First-principles data

When CsMoAsO₆ (Pnma, no. 62) is calculated with r²SCAN, the volume per atom is 13.7 Å³ per atom.
When SnSbPTe (R3m, no. 160) is calculated with a learned potential, which relaxed it where DFT didn't, the V (MLIP-relaxed) is 26.69 Å³ per atom, the formation energy from geometry optimization with a machine learning interatomic potential alone is -0.066 eV per atom and the MLIP hull distance at the MLIP-optimized geometry is 90 meV atom⁻¹.
We ran r²SCAN on Mn₂FeNi (P4/mmm, no. 123) and found that its volume per atom is 12.1 Å³ per atom.
When LiMgAlSe3 (Cm) is calculated with HSE06, the calculated electronic band gap is 3.11 eV.
When Na2GeAs2 (Ibam) is calculated with r2SCAN+rVV10, the density ρ is 3.61 g/cm³, the energy above the convex hull of competing phases is 32 meV atom⁻¹ and the cohesive energy per atom is 2.88 eV per atom.
When PHF₂ (P2₁/m, no. 11) is calculated with the Bethe-Salpeter equation for an X-ray absorption spectrum (on r2SCAN's bands), the Bethe–Salpeter P 1s photoabsorption cross section at the lowest-energy peak is 0.825 Mb.
When Li₈B₁₈O (C2/m, no. 12) is calculated with r²SCAN, the density ρ is 1.85 g/cm³ and the cohesive energy per atom is 5.16 eV per atom.
We ran PET-OMat, anharmonic (SCPH), static frequency at 300 K, on a structure that the potential relaxed and DFT didn't on PbFCl-type zirconium oxysulfide (temperature: 300) and found that its static-limit frequency of the softest q = 0 optical phonon at 300 K from SCPH with a machine-learned force field is 150 cm-1.
When Li₂PdF (R3̄m, no. 166) is calculated with r²SCAN, the room-temperature resistivity is 4.8 μΩ·cm.
When RbGaO₂ (Pbca, no. 61) is calculated with r²SCAN, the density ρ is 4.80 g/cm³, the energy above the convex hull of competing phases is -84 meV atom⁻¹ and the cohesive energy per atom is 4.33 eV per atom.
When ZrCuSiP (P4/nmm, no. 129) is calculated with r²SCAN, the electrical resistivity due to phonon scattering at 300 K along the least resistive direction is 12.44 μΩ·cm.
When cubic potassium hexafluorosilicate is calculated with r²SCAN, the ε_∞ is 1.86, the frequency of the lowest-lying optical mode is 69 cm-1, the highest Γ-point phonon frequency including LO–TO splitting is 807 cm-1 and the dielectric factor 1/ε∞ − 1/ε0 in the Fröhlich coupling is 0.335.
We ran r2SCAN+rVV10 on potassium trichloride (KCl₃) (P2₁, no. 4) and found that its formation energy per atom is -1.26 eV per atom.
We ran r2SCAN+rVV10 on Ca2CuPI2 (P63/mmc) and found that its volume per atom is 27.6 Å³ per atom.
When NaZrReH₆ (F4̄3m, no. 216) is calculated with at 0 K, r2SCAN, the largest clamped electro-optic coefficient is 15.43 pm/V, the maximum clamped electro-optic figure of merit n³r is 374.2 pm/V and the maximum clamped electro-optic figure of merit n³r/ε (ε along the field) is 17.75 pm/V.
When LiCaSb (F4̄3m, no. 216) is calculated with r2SCAN+rVV10, the net spin moment is 0.00 μB per atom.